compound	symmetry	case	functional	remark	result	experimental value
Sn3TeSSe4	Cm, monoclinic	with the lattice vectors of Pt3TeSSe4	HSE06	-	calculated energy gap 0.00 eV	-
Pt2Co2GeSi3	Pm, monoclinic	-	GGA-PBEsol	-	formation energy -0.65 eV/atom	-
SnSi5C2Ge4	Pm	-1% biaxial strain in the (001) plane	GGA-PBEsol	doubtful	mean density of states in a window of roughly ±0.4 eV centred on EF 0.206 states/eV per atom; E(ε) − E(0) 2.142 meV atom⁻¹	-
ZrHfPb2O6	P4/mmm, tetragonal	-	GGA-PBEsol	-	volume per atom 14.0 Å³/atom	-
Fe3Mn	P4/mmm, tetragonal	-	LDA	-	formation energy 0.05 eV/atom	-
Hg-1223 (Cu3Ca2Ba2HgO8)	-	biaxial ε∥ = +1.5%, (100) plane	GGA-PBEsol	-	mean density of states in a window of roughly ±0.4 eV centred on EF 0.147 states/eV per atom; E(ε) − E(0) 3.031 meV atom⁻¹; mean in-plane normal stress in the tension-positive convention 2.359 GPa	-
Zn2Mg2S3Se	P1, triclinic	ordered Cm structure with 50% unlike-atom pairs	GGA-PBEsol	doubtful: it includes the strain energy of another functional's geometry	total energy with respect to the Cm configuration with 58% unlike-atom pairs -0.393 meV atom⁻¹	-
AlGaIn2O6	R3, rhombohedral	-	PBEsol+D3(BJ)	doubtful	hole conductivity effective mass (directional harmonic mean) 1.545 mₑ	-
SrCaPbFeO6	F-43m	-	GGA-PBE	doubtful	mean density of states in a window of roughly ±0.2 eV centred on EF 0.195 states/eV per atom; spin polarization around the Fermi energy -53.69 %	-
ZrSc2Ba	P-6m2, hexagonal	-	GGA-PBE	-	volume per atom 29.7 Å³/atom	-
aluminium tantalate	Cmmm, orthorhombic	biaxial ε∥ = +2%, (100) plane	LDA	-	E(ε) − E(0) 14.54 meV atom⁻¹; mean in-plane normal stress in the tension-positive convention 11.69 GPa	-
AlCuRbN2	P-4m2, tetragonal	biaxial ε∥ = +0.5%, (001) plane	GGA-PBE	-	lattice constant a 3.703 Å; c-axis lattice parameter 6.326 Å; crystallographic density Dx 3.905 g/cc; mean NN distance 2.203 Å; shortest Cu nearest-neighbour distance 1.988 Å; d_max from Cu to its first coordination shell 1.988 Å	-
SnTiBa2O6	P4/mmm, tetragonal	biaxial ε∥ = -2%, (110) plane	GGA-PBEsol	-	electron effective mass 0.40 mₑ	-
TaErC2	R-3m, rhombohedral	-	SevenNet-0 (machine-learned potential)	-	volume per atom 13.1 Å³/atom	-
InBNP	P3m1, trigonal	-	PET-OMat-S (machine-learned potential)	-	K0 122 GPa	-
tungsten dinitride	Fd-3m, cubic	uniaxial strain ∥ [001]: +1.5%	GGA-PBE	doubtful	static dielectric constant ε0 31.2	-
1T-PtSe2	P-3m1	-	PBE+D3(BJ)	-	crystallographic density Dx 9.879 g/cc; mean NN distance 2.526 Å; lattice constant a 3.773 Å; c-axis lattice parameter 4.813 Å; average Se-site bond length (3 nearest neighbors) 2.526 Å	density = 9.53 g/cm³, a = 3.724, c = 5.062 Å (trigonal, C6)
NbTaK2O6	Fm-3m, cubic	pressure: 7.5 GPa	LDA	-	volume per atom 12.0 Å³/atom	-
AlInO3	R3c	-	GGA-PBE	-	volume per atom 10.5 Å³/atom	-
Al6AgCo3Ni2	P-3m1, trigonal	-	GGA-PBE	-	volume per atom 12.6 Å³/atom	-
Mn2PBiS6	-	sheet	LDA	doubtful	E_vac − EF 5.33 eV	-
MoPd6Si6	P6/mmm, hexagonal	-	r²SCAN+rVV10	-	mean density of states in a window of roughly ±0.4 eV centred on EF 0.378 states/eV per atom	-
Ni8PtFe2Mn	Pmm2, orthorhombic	-	GGA-PBEsol	-	lattice constant a 3.550 Å; length of lattice vector b 3.556 Å; c-axis lattice parameter 10.59 Å; crystallographic density Dx 10.32 g/cc; mean NN distance 2.471 Å	-
ordered Mg0.5Zn0.5O	P-4m2, tetragonal	pressure: 15 GPa	GGA-PBEsol	-	volume per atom 10.1 Å³/atom	-